Simulation summary

According to r2SCAN+U, MgF2 in Pnma has a theoretical density of 2.97 g cm⁻³. Measurements on MgF2 (tetragonal, P42/mnm) find a density of 3.177 g/cm³ (single crystal, 298 K).
At the r2SCAN+rVV10 level, KSrHfWO₆ in F-43m shows a theoretical density of 7.50 g cm⁻³, an energy above the convex hull of competing phases of 40 meV/atom, a cohesive energy of 6.52 eV/atom and a total DOS at the Fermi energy of 0.21 per eV per atom.